- Si(111):CH3 (1 ML, atop every top Si), one impact of a neutral 50 eV Ar atom, perpendicular incidence, target point 0.1 Å from the highest Si, line 0.96 Å from H lying 2.3 Å above the top and 0.99 Å from H lying 2.3 Å above the top, substrate at 0 K: r2SCAN molecular dynamics (remark: one trajectory, not a mean) max. Ar depth relative to the highest host atom (positive below, negative above) 0.71 angstrom, r_min(projectile–C) over the trajectory 1.33 angstrom, r_min(projectile–H) over the trajectory 1.72 angstrom, r_min(projectile–Si) over the trajectory 2.31 angstrom, energy of the most energetic Si recoil in the target 15.07 eV, energy of the most energetic C recoil in the target 13.58 eV
- amorphous oxide of In and Zn in the atomic ratio 1:5, O atom (bonded to 2 In and 3 Zn; 3.92 Å from the defect) at interstitial H (charge +1; as a hydroxyl; nearest metals Zn at 2.3 Å, Zn at 2.4 Å, In at 2.5 Å, In at 2.7 Å and Zn at 2.9 Å): HSE06 on r2SCAN geometries (remark: such values missed their lab check; a learned potential made the glass; the sign means little, as η is near 1) ¹⁷O quadrupolar coupling constant C_Q 1.06 MHz
- bare (0001)-oriented β-Si3N4 surface, surface Si atom (bonded to 3 N, and to F of the adsorbate; 0.4 Å below the adsorbate-free surface's top heavy atom) beside intact adsorbed CF4, at a coverage of 0.67/nm²: r2SCAN+rVV10 (remark: the surface is metastable, as it has a lower form; at best metastable, as a reacted form is lower) smallest bond length d(Si–N) 1.60 angstrom, longest Si–N bond 1.76 angstrom, Si–F bond length to the adsorbate 1.96 angstrom
- amorphous sp²-BN, reaction B-N + HBr → B-Br + H-N of one molecule with one B-N bond, lowest of all such bonds tested: PBE0-D3(BJ) on r2SCAN+rVV10 geometries (remark: the same calculation in r2SCAN+rVV10 missed its lab check on reaction energies; the glass is a bond-switching model) overall reaction energy from the free gas molecule and guest-free glass to the product (negative if downhill) -2.15 eV
- 2H-MoTe2, Ru in an interstitial position (Ru_i): r2SCAN+rVV10 (remark: this charge state isn't settled) QTAIM charge of the Ru atom with the defect in the 0 charge state -0.19 e
- the gas-phase dissociative ionization e⁻ + NiF(iPr-amd) → Ni(iPr-amd)⁺ + F + 2 e⁻, iPr-amd: N,N'-diisopropylacetamidinato: B2GP-PLYP-D3(BJ)//ωB97X-D3(BJ) (remark: not checked against measurements) thermochemical threshold Eth(0 K) 10.88 eV
- α-quartz SiO2(10-10) with 7.6 vicinal silanols per nm², Al atom (bonded to 3 C, and to O of the surface) of intact adsorbed AlMe3, at a coverage of 0.76/nm²: PBEsol ΔSCF on r2SCAN+rVV10 geometries (remark: not checked against measurements) binding-energy shift ΔEB of the Al 2p3/2 level relative to Al with 3 C neighbors in gaseous Me3Al -1.42 eV
- a shorted capacitor of wurtzite Al0.67Sc0.33N (0001) between Mo(110) electrodes, 8 cation planes thick, ordered alloy with zigzag chains of the rarer cation, bcc Mo strained to fit the film, single domain, with Y in place of all the outermost cations at its top interface, polarized away from the top interface: PBEsol with a finer k-mesh on r2SCAN+rVV10 geometries (remark: the same calculation in HSE06 missed its lab check; carriers spilled into the film in r2SCAN+rVV10, so barriers and fields reflect a pinned band edge, not the interface) electron barrier Φe at the interface with negative bound polarization charge -0.45 eV, electron barrier height for polarization directed toward the interface 1.31 eV, depth of the valence-band maximum below the electrode Fermi level (P away from the interface) 3.36 eV, depth of the valence-band maximum below the electrode Fermi level (P toward the interface) 1.60 eV
- amorphous oxide of In and Ga in the atomic ratio 1:2, In atom (with a share of the trapped electrons; neighbours O at 2.14, 2.18, 2.25 and 2.31 Å; nearest metal Ga at 2.71 Å; 1.82 Å from the defect) at an O vacancy (charge 0; the missing O was bonded to 1 In and 2 Ga; nearest metals Ga at 1.7 Å, In at 1.8 Å, Ga at 2.4 Å, Ga at 3.4 Å and Ga at 3.4 Å): r2SCAN (remark: such values missed their lab check, which had only other elements; a learned potential made the glass; it may ionize in a larger cell) ¹¹⁵In quadrupole coupling C_Q (eQV_zz/h) -232 MHz, EFG asymmetry parameter η 0.78
- amorphous In-Ga oxide (In:Ga = 2:1), O atom (bonded to 4 In at 2.08 to 2.47 Å), defect-free, quenched sample 8: r2SCAN (remark: such values missed their lab check; a learned potential made the glass) ¹⁷O quadrupolar coupling constant C_Q -1.71 MHz, EFG asymmetry parameter η 0.69
- N-decorated O vacancy near the interface of amorphous HfO2 on amorphous SiO2, 2.7 Å deep in a-HfO2, measured from interface 1: HISS (remark: one site in one model; the passivant doesn't stay bonded at the defect; the defect moves or rebonds away from this site; includes a wider rearrangement of the stack; the same calculation in HSE06 missed its lab check) +5/+4 CTL referenced to the VBM of amorphous HfO2 1.29 eV
- amorphous oxide of Ga and Zn in the atomic ratio 2:1, Ga atom (with a share of the trapped electrons; neighbours O at 1.87, 1.97 and 1.98 Å; nearest metal Zn at 2.60 Å; 1.54 Å from the defect) at an O vacancy with one H 2.0 Å away (charge -1; as H on metal; the missing O was bonded to 2 Ga and 2 Zn; the metals nearest to the vacant site are Ga at 1.5 Å, Zn at 1.6 Å, Ga at 2.0 Å, Zn at 2.7 Å and Zn at 2.8 Å): HSE06 on r2SCAN geometries (remark: such values missed their lab check; a learned potential made the glass; metals trap two of the electrons) C_Q(⁷¹Ga) -26.7 MHz, EFG asymmetry parameter η 0.43
- gaseous CoCp(CO)(NMe3), name: carbonyl(cyclopentadienyl)(trimethylamine)cobalt: PBE0-D3(BJ)//ωB97X-D3(BJ) (remark: not checked against measurements; a ground state's spin is unsure) vertical ionisation energy (VIE) 6.15 eV, adiabatic ionization potential 5.73 eV, adiabatic electron affinity (anion is a weakly bound complex of fragments) 0.46 eV
- C-type O3Y2, Cl_i migration, path: the lowest for long-range travel, charge +1: PBEsol (remark: not checked against measurements) migration energy ΔEm 1.28 eV
- an extra Ir atom in amorphous La2Si2O7, charge +2, Fermi level at mid-gap, mean over cells' lowest sites: DD-PBE0 on r2SCAN geometries (remark: not checked against measurements; a learned potential made the glass) dissolution energy with respect to a free Ir atom -3.39 eV
- fluorinated (001)-oriented m-HfO2 slab with 7.6 bridge-bonded F atoms per nm², surface Hf atom (bonded to 4 O and 2 F, and to O of the adsorbate; 1.0 Å below the adsorbate-free surface's top heavy atom) beside intact adsorbed acetylacetone (enol), at a coverage of 0.95/nm²: HSE06 ΔSCF on r2SCAN+rVV10 geometries (remark: its lab check passed, but had no case like this; one of several forms of this termination; the surface is metastable, as it has a lower form; its calibration, in a metal, may not carry over; less sure for a transition metal in a compound) binding energy Eb of the hafnium 4f7/2 level with respect to the vacuum level of the surface without adsorbates (calibrated to one measured line) 22.72 eV
- glassy La2Si2O7, one Kr atom, at the TS, bottleneck of one cell, d(center–nearest atom) = 1.67 Å in the unperturbed host, guest–host d_min = 2.85 Å for Kr···O: r2SCAN+rVV10 (remark: a learned potential made the glass; bonds of the glass change; a lower path may be missing; the top is approximate, as no saddle converged) QTAIM charge of Kr 0.02 e, largest atomic displacement u_max (glass atoms only) 1.62 angstrom, glass-network distortion energy ΔE_dist 2.32 eV
- amorphous phase of In-Ga-Zn-O with 1:1:2 cation stoichiometry, O atom (neighbours Zn at 1.91 Å (which has 4 O), Zn at 2.05 Å (5 O), In at 2.16 Å (5 O), In at 2.42 Å (5 O); 2.99 Å from the defect) at an O vacancy holding two H (charge 0; as two H on metals; the missing O was bonded to 2 In and 2 Zn; nearest metals Zn at 1.8 Å, In at 2.2 Å, In at 2.4 Å, Zn at 2.6 Å and Ga at 3.3 Å): r2SCAN (remark: such values missed their lab check; a learned potential made the glass) ¹⁷O quadrupolar coupling constant C_Q 1.12 MHz, EFG asymmetry parameter η 0.49
- a C vacancy near the interface of SiO2 on 4H-SiC(1-100), 2.0 Å into the 4H-SiC from interface 1, at a site bonded to 4 Si: HISS (remark: one site in one model; the defect moves or rebonds away from this site; the same calculation in HSE06 missed its lab check) spacing of the (q/q−1) and (q+1/q) charge transition levels, U_eff = ε(q/q−1) − ε(q+1/q), at q = 0 0.77 eV
- all-amorphous ZrO2-on-Al2O3 stack, O atom (bonded to 3 Al at 1.74 to 1.85 Å; 2.4 Å from the defect's centre; 3.0 Å into the amorphous Al2O3 from the interface) at an O vacancy (charge 0; 2.0 Å into the amorphous Al2O3 from the interface) in a stack: PBEsol ΔSCF on HSE06 geometries (remark: atoms' shifts narrowly missed their lab check; one small model of the interface) EB(O 1s, with defect) − EB(O 1s, same atom without defect) 0.24 eV, initial-state contribution to the O 1s core-level shift relative to the same atom without the defect 0.53 eV, final-state relaxation contribution to the O 1s BE shift vs. the same atom with no defect -0.29 eV
- 4H-CSi [P63mc, #186], Mg–Al complex (Mg_Si–Al_Si), 4H polytype, charge -1, spin 1, on the hexagonal site of Si and the quasi-cubic site of Si, about Cs symmetry, nucleus: Si with 4 C at 1.85 to 1.89 Å, 3.84 Å from the atom with the most spin, mean of 2 alike: HSE06 local spin population from Voronoi analysis 0.003 electrons, net s-electron spin within the atom's projector augmented-wave sphere -0.003 electrons, local p-channel spin population (PAW-sphere projection) -0.004 electrons, d-projected spin magnetization within the atom's PAW sphere 0.010 electrons
- CCHCHCC(ads) → CHCHC(ads) + C2(ads) on mixed-terminated (Si/Ti) Ti5Si3(0001): r2SCAN+rVV10//rev-vdW-DF2 (remark: the same calculation in rev-vdW-DF2 missed its lab check; run without spin, with rev-vdW-DF2's change with spin added; the program warned about an electronic state) energy barrier for the surface reaction from the adsorbed initial state 1.08 eV
- first intermediate on the H3O⁺ acid-hydrolysis route for aqueous cleavage of the Si–N bond of SiF3–NHCH3 (cluster model of SiCN), 3 further explicit waters, etchant at 1 mol/L, associative path; at this point: adduct: B3LYP-D4/C-PCM Si(central)–N(leaving) bond length 1.911 angstrom, new-bond length d(Si–O) 1.761 angstrom, angle between the newly formed bond and the leaving-group bond 176 °
- gas-phase ion-pair formation e⁻ + NbCl5(NCMe) → NbCl4(NCMe)⁺ + Cl⁻ + e⁻, NCMe: acetonitrile: B2GP-PLYP-D3(BJ)//ωB97X-D3(BJ) (remark: not checked against measurements) thermochemical threshold Eth(0 K) 6.40 eV
- hexagonal La2O3, Li-for-La substitution (Li_La), atoms exchanged with reservoirs of the pure elements: HSE06 (remark: a hybrid suits this metal reservoir poorly; not checked against measurements) formation energy ΔEf with the Fermi level at the center of the bandgap 5.07 eV, favoured charge state with the Fermi energy at the middle of the band gap -2 e, ΔEf(q = 0) with the Fermi energy at the VBM 7.33 eV, ΔEf(q = -2) with the Fermi energy at the VBM 10.30 eV
- surface reaction Al(CH3)I* → Al(CH3)* + I* over θ-CuAl2(101) (Al/Cu termination): RPBE//rev-vdW-DF2 energy barrier for the surface reaction from the adsorbed initial state 0.25 eV
- amorphous Ga-Zn oxide (Ga:Zn = 1:2), Zn atom (bonded to 4 O; 3.95 Å from the defect) at an O vacancy holding two H (charge 0; as two H on metals; the missing O was bonded to 1 Ga and 3 Zn; nearest metals Zn at 2.0 Å, Ga at 2.2 Å, Zn at 2.3 Å, Zn at 2.3 Å and Ga at 3.3 Å): r2SCAN (remark: not checked against measurements; a learned potential made the glass; with the core hole its sign may differ) initial-state Zn 1s core-level binding energy shift relative to the Zn average in the defect-free film -0.04 eV, Zn 1s binding energy shift in the initial-state approximation, relative to the same atom without the defect -0.17 eV
- C grain boundary diffusion along the Σ9 (114)[1-10] symmetric tilt boundary in fcc Rh: RPBE (remark: the same calculation in r2SCAN missed its lab check) segregation energy relative to the most stable site in bulk Rh (negative = favourable) -0.45 eV
- reaction of SiF4 with HN(CH3)2 to form SiF3N(CH3)2 and HF in the gas phase: PBE0-D3(BJ)//ωB97X-D3(BJ) enthalpy change from reactants to products at 298 K 59.7 kJ mol⁻¹
- reaction AlF* + H* → Al* + HF* on Al-terminated D023-ZrAl3(110): r2SCAN+rVV10//rev-vdW-DF2 (remark: the same calculation in rev-vdW-DF2 missed its lab check; a lower path, on which other bonds change too, may exist) E_act vs. separately adsorbed reactants 2.28 eV
- the reaction SiH3CH3* → CH3* + SiH3* on Si-terminated CoSi2(111) precovered with 5.4 Co per nm², 1.12 nm² cell: rev-vdW-DF2 (remark: this method missed its lab check on clean surfaces' barriers; only an estimate, as no saddle converged; it binds differently on the clean surface) change in transition-state energy from the clean surface, with both energies relative to the gas -2.61 eV
- adsorbate-free α-Al2O3(0001), etch step Br2(g) → Br (on 1 Al) + Br (on 1 O), with the surface's O-Al formed (Br2 breaking its Br-Br bond), 1.37 nm² slab model: r2SCAN+rVV10 calculated energy gap Eg of the thin slab with its surface states prior to the reaction 5.36 eV, calculated band gap of the thin slab with adsorbed products, including surface states 2.12 eV